Simulation summary

| Formula | Method | Remark | Result |
|---|---|---|---|
| Fm-3m Al(100) on P21/c BaO2H2(001) | r2SCAN+rVV10 with HSE06 band edges | this method failed a lab check: a barrier's change between two metals on one substrate | barrier height Φ$_{Bn}$ 3.04 eV; barrier height Φ$_{Bp}$ 3.44 eV |
| FePt(001) [P4/mmm]/CdZnTe$_2$(001) [P$\bar{4}$m2] [zincblende (100)] contact | r2SCAN+rVV10 with HSE06 band edges | this method failed a lab check: a barrier's change between two metals on one substrate | barrier height Φ$_{Bn}$ 1.07 eV; barrier height Φ$_{Bp}$ 0.464 eV |
| BeF$_2$(01$\bar{1}$1) [P3$_1$21]/RbH(100) [Fm$\bar{3}$m] junction, lattice match 2 | r2SCAN+rVV10 with HSE06 band edges | - | VBM of the film relative to the substrate -6.21 eV; CBM of the film relative to the substrate 0.951 eV |
| YSi$_2$(11$\bar{2}$0) [P6/mmm]/Sr$_3$GeO(100) [Pnma] interface | r2SCAN+rVV10 | this method failed a lab check: work of separation | work of separation 0.877 J/m^2 |
| P-3m1 Mg3Sb2(0001) on P-3m1 CaI2(0001) | r2SCAN+rVV10 | - | work of separation 0.239 J/m^2; minimum distance across the interface d$_{min}$ 3.22 angstrom; interface dipole potential step ΔV 0.609 eV |
| Ca$_2$Nb$_2$O$_7$(110) [Fd$\bar{3}$m]/ZrO$_2$(100) [P4$_2$/nmc] junction | r2SCAN+rVV10 with HSE06 band edges | - | VBM of the film relative to the substrate 1.32 eV; CBM of the film relative to the substrate -1.45 eV |
| Ca$_2$Sn(001) [Pnma]/ZrO$_2$(100) [Pca2$_1$] interface | r2SCAN+rVV10 | - | work of separation 1.23 J/m^2; minimum distance across the interface d$_{min}$ 2.24 angstrom; interface dipole potential step ΔV -0.976 eV |
| P3221 SiO2(10-10) on I-42d CuBS2(101) | r2SCAN+rVV10 with HSE06 band edges | - | VBM of the film relative to the substrate -3.55 eV; CBM of the film relative to the substrate 1.58 eV |
| Ag(111) on KBr(110) (rock salt structure) | r2SCAN+rVV10 | - | interface distance d$_{int}$ 2.90 angstrom |
| VRh$_3$(100) [Pm$\bar{3}$m]/MgSiAs$_2$(001) [I$\bar{4}$2d] contact | r2SCAN+rVV10 with HSE06 band edges | this method failed a lab check: a barrier's change between two metals on one substrate | barrier height Φ$_{Bn}$ 0.947 eV; barrier height Φ$_{Bp}$ 0.810 eV |
| Ag(001)–CaF$_2$(110) interface | r2SCAN+rVV10 with HSE06 band edges | - | barrier height Φ$_{Bn}$ 4.30 eV |
| P4/nmm InBi(001) on Fm-3m TiN(100) | r2SCAN+rVV10 | - | work of separation 0.638 J/m^2; minimum distance across the interface d$_{min}$ 3.09 angstrom; contact potential difference 1.48 eV |